First-principles data

otherwise H-terminated Ge(110), reaction PCl3(g) → PCl2* + Cl* (dissociative adsorption) at two bonded surface atoms (bare Ge and bare Ge), in-plane supercell area 1.36 nm² by r2SCAN+rVV10 => ZPE shift of the forward reaction barrier, from the adsorbed state -0.03 eV, ΔZPE of the transition state relative to the separated reactants 0.01 eV, ZPE contribution to the adsorption energy of the precursor state before reaction 0.03 eV, ZPE correction to the reaction energy, separated reactants → product 0.04 eV